Calculated properties

compound  space group  system  functional  calculated band gap Eg [eV]  measured
CaZn2P2  P-3m1  -  HSE06@PBE  1.6  -
Bi2SeTe2  C2/m  -  r²SCAN+rVV10  0.5  Bi2SeTe2 (R-3m): band gap 0.29 eV (maximum of Bi2Te3-Bi2Se3 alloy series, near this composition)
CaPdIn5  P4/mmm  -  r²SCAN+SOC  0.0  -
ordered Mg0.5Cd0.5Se  P-4m2  -2.4% equibiaxial strain in (001)  HSE06  2.5  -